DFT results

Q: What does HSE06 give for a (001)-oriented surface of GaVO4 (gallium orthovanadate) (C2/m) (12.4 Å film)?
A: The ionization energy is 7.88 eV.